Nb8InSb (R-3m), (01-18) surface by r²SCAN -> surface energy 1.92 J/m²
MgSiO$_{3}$ (Pbcn) by r²SCAN -> formation energy -3.06 eV per atom [experiment: formation enthalpy = -3087.9 kJ/mol for Mg2Si2O6 (protoenstatite, 298 K)]
BeGe$_{2}$Si$_{3}$As$_{2}$ (P$\bar{4}$m2) by r²SCAN -> bulk modulus 84 GPa
Sn$_{2}$LaKTe$_{2}$O$_{12}$ (P312) by r²SCAN -> net magnetic moment 0.00 μB per atom